Calculated properties

| Crystal | Symmetry | System | Method | Remark | Result |
|---|---|---|---|---|---|
| orthorhombic Cu1 Pd6 Zn2 | Fmmm | neutral vacant Zn site, supercell of 27 atoms | r²SCAN | - | electronic DOS in a window of about ±0.4 eV centered on the Fermi energy 0.720 states/eV per atom |
| CaGe2O5 | Pbam | Ni substituting for Ge (6-fold site), 1 in 8 | GGA-PBEsol | - | substitution energy E_sub 3.18 eV |
| FeB-type TiSi | Pnma | Pt substituting for Si, 1 in 16 | rev-vdW-DF2 | doubtful: it includes the strain energy of another functional's geometry | substitution energy E_sub 0.46 eV |
| WPt6Ni | P4/mmm | - | r²SCAN | - | lattice constant a 3.922 angstrom; lattice parameter c 7.700 angstrom |
| tetragonal ordered Hf0.4Zr0.4Ti0.2N | I4mm | - | HSE | - | computed band-gap energy 0.00 eV |
| InCu3O2 | Cmce | (110) surface, 6.9 Å film | GGA-PBEsol | - | ionisation energy 4.70 eV |
| orthorhombic Pb3 S2 Se1 | Immm | - | r²SCAN | - | lattice constant a 4.270 angstrom; b-axis length 6.050 angstrom; lattice parameter c 12.82 angstrom; crystallographic density Dx 7.670 g/cm^3; mean NN distance 2.991 angstrom; shortest nearest-neighbor distance 2.978 angstrom |
| α-PbO2 | Pbcn | Fe at the Pb position, substituted fraction x = 1/8 | GGA-PBEsol | doubtful: the moment doesn't fit the electron count, so bands are partly filled on this k-mesh | computed HOMO-LUMO energy gap ΔEHL 0.000 eV |
| Al2SiO5 | Pnnm | As substituting for Si, 1 in 4 | GGA-PBEsol | - | total spin moment ms of the cell 1 Bohr magnetons; maximum site-projected spin moment 0.185 Bohr magnetons |
| tetragonal Al4 Mg1 Pd3 Y2 | P-4m2 | Pt at the Pd position (8-fold site), substituted fraction x = 1/12 | MS-PBEl | doubtful: it includes the strain energy of another functional's geometry | substitution energy E_sub -0.57 eV |
| Ag2In | Cmcm | (001) surface, 4.8 Å film | r2SCAN+SOC | doubtful | electronic DOS in a window of about ±0.2 eV centered on the Fermi energy 0.449 states/eV per atom |
| trigonal Ag1 Cu2 Sc3 Se6 | P-31m | - | mBJ | - | conduction-band effective mass 0.55 m_e |
| wurtz-stannite Cu2CdSiS4 | - | Nb at the Cd position, substituted fraction x = 1/4 | HSE | - | lattice constant a 7.631 angstrom; b-axis length 6.509 angstrom; lattice parameter c 6.239 angstrom; average nearest-neighbor distance at the 4-coordinate dopant site 2.461 angstrom; relative variation of the volume per atom -0.624 % |
| tetragonal Pd3 Rh1 Sc4(110) slab | P4/mmm | 4.5 Å slab | r²SCAN | - | electronic DOS in a window of about ±0.2 eV centered on the Fermi energy 0.722 states/eV per atom |
| tetragonal Al6 Sr1 Zn2 | P4/mmm | K at the Sr position, substituted fraction x = 1/4 | GAM | - | electronic DOS in a window of about ±0.4 eV centered on the Fermi energy 0.418 states/eV per atom |
| monoclinic Co1 Hf2 Sb1 | P21/m | - | r2SCAN+rVV10 | - | volume per atom 19.0 Å^3/atom |
| orthorhombic B2 Mo1 Ni1(001) slab | Pnma | 8.9 Å slab | HSE | - | computed band-gap energy 0.00 eV |
| tetragonal Ga1 Ge1 Mn2(100) slab | I4mm | 8.1 Å slab | GGA-PBEsol | doubtful | work function Φ 4.25 eV |
| rhombohedral Mg1 O6 Ti3(11-20) slab | R-3 | 5.2 Å slab | HISS | - | computed direct gap Eg,dir 2.199 eV |
| Ta2Ni3 | P4/nmm | (110) surface, 6.6 Å film | r2SCAN+rVV10 | - | electronic DOS in a window of about ±0.2 eV centered on the Fermi energy 0.610 states/eV per atom |
| rhombohedral Bi1 In1 Se2(11-20) slab | R3m | 6.3 Å slab | HLE17 | - | electron affinity χ 4.55 eV |
| La3GeSe2 | C2/m | Si substituting for Ge, 1 in 5 | r2SCAN+SOC | doubtful: it includes the strain energy of another functional's geometry | substitution energy E_sub 0.47 eV |
| monoclinic Ta10 W1(001) slab | C2/m | 6.2 Å slab | LDA | - | work function Φ 3.61 eV |
| orthorhombic As1 Ru6 Ti5 | Immm | - | r²SCAN | - | volume per atom 14.2 Å^3/atom |